Crystal  Space group  Case  Functional  Remark  Result  experiment
wurtzite indium antimonide  P6₃mc, #186  -  PET-OMAD-S+D3(BJ) (machine-learned potential)  -  shear modulus (Hill average) 18.07 GPa; Young's modulus (Hill average) 47.43 GPa; elastic constant C11 67.40 GPa; elastic constant C12 32.37 GPa; elastic constant C13 25.53 GPa; elastic constant C33 77.15 GPa  InSb (F-43m): shear modulus = 23 GPa (isotropic average); InSb (zincblende, F-43m): Young's modulus = 61.9 GPa (isotropic polycrystal average)
Ni₅Fe₂  C2/c, #15  (001)-oriented surface, 12.7 Å slab  LDA  doubtful: it includes the strain energy of another functional's geometry  surface energy 3.28 J/m2  -
RhScAs  Pnma, #62  -  r2SCAN  -  formation energy -1.22 eV/atom  -
SnCo₂Mn  P4/mmm, #123  Ge_Sn center, Ge doping level: 25%  HSE12s  -  density of states within about 0.4 eV of the Fermi level 0.393 states/eV per atom; spin polarisation near the Fermi level -44.40 %; net spin moment of the cell 27.87 μB; largest spin moment on one atom 3.989 μB  -
AlTi₂  P6̄2m, #189  (101̄0)-oriented surface, 17.3 Å slab  r2SCAN+D3(BJ)-ATM  -  density of states within about 0.2 eV of the Fermi level 0.647 states/eV per atom  -
Au₃NiKC₆N₆  P312, #149  V_C⁰ center, calculated in a cell of 34 atoms  PBEsol+DMFT  -  largest lasting moment of a d shell in the paramagnet 1.799 μB; largest instantaneous moment of a d shell 1.873 μB  -
RhNb₂S₆  C2/m, #12  two-dimensional crystal, 2-layer  WC  -  density of states within about 0.2 eV of the Fermi level 0.318 states/eV per atom  -
Zn₄CuHf₅  P4/mmm, #123  -  MACE-MPA-0 (machine-learned potential)  -  formation energy -0.17 eV/atom  -